Computed values

| Compound | System | Theory | Remark | Result |
|---|---|---|---|---|
| reaction Rh(C2H4)2(Cp)* → Rh(cyclo[CCHCHCHCH])(C2H4)2* + H* on Rh(111) precovered with 5.1 O per nm² | cell cross-section 1.57 nm^2 | harmonic transition-state theory on r2SCAN+rVV10//rev-vdW-DF2 | the same calculation in rev-vdW-DF2 missed its lab check on clean surfaces' barriers; the slab's lower magnetic state isn't used; may be too fast, as any rise to the separated fragments isn't counted | log10(k_1/s⁻¹), forward step, T = 200 °C 9.5; log10(k_1/s⁻¹), forward step, T = 300 °C 10.0; log10(k_1/s⁻¹), forward step, T = 400 °C 10.4 |
| reaction Ru(cymene)(chd)* + O* → Ru(chd)* + cyclo[C(CH(CH3)2)CH(O)CHC(CH3)CHCH]* on Ru(0001) | chd: 1,3-cyclohexadiene, cymene: p-cymene | harmonic transition-state theory on RPBE//rev-vdW-DF2 | only an estimate, as no saddle converged | lg(k_f/s⁻¹) at 200 °C, site-normalised, unit coverages -0.1; lg(k_f/s⁻¹) at 300 °C, site-normalised, unit coverages 2.1; lg(k_f/s⁻¹) at 400 °C, site-normalised, unit coverages 3.6; 300 °C reverse rate constant per site at unit coverages, log10(k/s⁻¹) -5.0 |
| loss of one H from BHOC(CH3)(CHC(CH3)(O))* to form BOC(CH3)(CHC(CH3)(O))* and H* on iridium (111) | - | harmonic transition-state theory on r2SCAN+rVV10//rev-vdW-DF2 | the same calculation in rev-vdW-DF2 missed its lab check on barriers; no saddle, as the path falls straight to the products | log10(k_1/s⁻¹), forward step, T = 200 °C 12.8; log10(k_1/s⁻¹), forward step, T = 300 °C 12.7; log10(k_1/s⁻¹), forward step, T = 400 °C 12.6; 300 °C reverse rate constant per site at unit coverages, log10(k/s⁻¹) 5.0 |
| surface step MoO(OH)I2* + H* → MoOI2* + H2O* on the (110) face of molybdenum | - | harmonic transition-state theory on rev-vdW-DF2 | this method missed its lab check on barriers; only an estimate, as no saddle converged; further bonds break past the saddle | lg(k_f/s⁻¹) at 200 °C, site-normalised, unit coverages -2.2; lg(k_f/s⁻¹) at 300 °C, site-normalised, unit coverages 0.5; lg(k_f/s⁻¹) at 400 °C, site-normalised, unit coverages 2.4; 300 °C reverse rate constant per site at unit coverages, log10(k/s⁻¹) 10.6 |
| dissociation of adsorbed C2H2 into adsorbed CHC and adsorbed H on the Ru/Si-terminated (110) surface of CsCl-type RuSi | - | harmonic transition-state theory on RPBE//rev-vdW-DF2 | - | log10(k_1/s⁻¹), forward step, T = 200 °C 1.7; log10(k_1/s⁻¹), forward step, T = 300 °C 3.9; log10(k_1/s⁻¹), forward step, T = 400 °C 5.4; 300 °C reverse rate constant per site at unit coverages, log10(k/s⁻¹) 5.7; log10 γ at 300 °C, γ = reaction probability per gas-surface collision -4.3 |
| elementary step CH3CH2OH* + iPr-amd* → CH3CH2O* + HiPr-amd* over Co(0001) | HiPr-amd: N,N'-diisopropylacetamidine, iPr-amd: N,N'-diisopropylacetamidinate | harmonic transition-state theory on RPBE//rev-vdW-DF2 | - | lg(k_f/s⁻¹) at 200 °C, site-normalised, unit coverages 7.4; lg(k_f/s⁻¹) at 300 °C, site-normalised, unit coverages 8.1; lg(k_f/s⁻¹) at 400 °C, site-normalised, unit coverages 8.6; 300 °C reverse rate constant per site at unit coverages, log10(k/s⁻¹) 9.9 |